Task: estimate the LAK on r²SCAN geometries result for ZnO (P63mc) at a doping level of 2.6×10²¹ cm⁻³ (6.25% substitution of Zn by As) (dopants neutral and periodically arranged, cell fixed at undoped r2SCAN, Wyckoff site symmetry m, no SOC) (remark: the same calculation in HSE06 missed its lab check; the Fermi level is uncertain).
Answer: Fermi level position with respect to the valence band edge (EF − Ev) 3.171 eV and upward shift of the absorption onset energy 1.934 eV

Task: estimate the TASK on r²SCAN geometries result for Ti-doped InGaZnO4 (R3m, 4% of In sites, 4.9×10²⁰ cm⁻³) (crystalline, Ga and Zn in distinct layers, ordered neutral dopants, lattice constants fixed at pristine r2SCAN values, SOC neglected) (remark: the same calculation in HSE06 missed its lab check; the band is ill-defined, so it's taken as rigid; dopant states pin the Fermi level, so the carrier count is an estimate).
Answer: Fermi level position with respect to the valence band edge (EF − Ev) 3.319 eV and upward shift of the absorption onset energy 0.654 eV

Q: What does DFT-r2SCAN give for GaP (F-43m) with 6.25% of the P atoms replaced by Te (1.5×10²¹ cm⁻³) (periodic neutral impurities, r2SCAN lattice of the undoped host, spin-orbit coupling neglected) (remark: the same calculation in HSE06 missed its lab check; the sampled k-points may miss some valleys)?
A: The Fermi level position with respect to the valence band edge (EF − Ev) is 2.122 eV, the m*_opt (electrons) is 0.396 m_0 and the unscreened plasma frequency is 2.32 eV.

Q: What does HSE06 on r²SCAN geometries give for Zn2SnO4 (P4122) with Ce on 6.25% of the Zn sites (1.5×10²¹ cm⁻³) (periodic array of neutral dopants, site beside 4 O, at the undoped r2SCAN lattice, site symmetry 2, no spin-orbit coupling) (remark: this method missed its lab check)?
A: The Fermi level position with respect to the valence band edge (EF − Ev) is 4.604 eV, the upward shift of the absorption onset energy is 1.375 eV, the m*_opt (electrons) is 0.445 m_0 and the unscreened plasma frequency is 2.19 eV.

Task: estimate the DFT-r2SCAN result for cubic SrTiO3 (Pm-3m) with Ta on 12.5% of the Ti sites (2.1×10²¹ cm⁻³) (periodic array of neutral dopants, at the undoped r2SCAN lattice, no spin-orbit coupling) (remark: the same calculation in HSE06 missed its lab check; forms that distort the whole host were lower).
Answer: Fermi level position with respect to the valence band edge (EF − Ev) 2.769 eV, m*_opt (electrons) 0.753 m_0 and unscreened plasma frequency 1.96 eV

Task: estimate the LAK on r²SCAN geometries result for AlAs (F-43m) with Si replacing 1.56% of the Al atoms (3.4×10²⁰ cm⁻³) (periodic neutral impurities, r2SCAN lattice of the undoped host, spin-orbit coupling neglected) (remark: the same calculation in HSE06 missed its lab check).
Answer: Fermi level position with respect to the valence band edge (EF − Ev) 2.316 eV, m*_opt (electrons) 0.429 m_0 and unscreened plasma frequency 1.05 eV

Q: What does DFT-r2SCAN give for Al_Mg-doped MgZnO2 (Pmc21) at 12.5% site fraction, 2.6×10²¹ Al/cm³ (ordered alloy, periodically repeated neutral dopants, lattice constants fixed at the undoped r2SCAN values, no SOC) (remark: the same calculation in HSE06 missed its lab check)?
A: The Fermi level position with respect to the valence band edge (EF − Ev) is 4.139 eV, the upward shift of the absorption onset energy is 1.508 eV, the m*_opt (electrons) is 0.601 m_0 and the unscreened plasma frequency is 2.46 eV.

Q: What does DFT-r2SCAN give for α-Ga2O3 (R-3c) doped with Ge on 6.25% of the Ga sites (2.6×10²¹ cm⁻³) (periodic neutral impurities, r2SCAN lattice of the undoped host, spin-orbit coupling neglected) (remark: the same calculation in HSE06 missed its lab check)?
A: The Fermi level position with respect to the valence band edge (EF − Ev) is 5.061 eV, the m*_opt (electrons) is 0.541 m_0 and the unscreened plasma frequency is 2.57 eV.